With r²SCAN+rVV10, we obtain for an F atom (bonded to 3 Co of the surface) of reacted CF2 (split into CF (on Co) and F (on Co)) on uncovered (0001) face of cobalt (coverage 1.19 per nm²) (remark: other products may be lower) a shortest adsorbate–surface F–Co distance of 2.01 Å, a length of the longest bond from fluorine to surface cobalt of 2.04 Å and a Δz above the uppermost heavy atom of the adsorbate-free surface of 1.5 Å.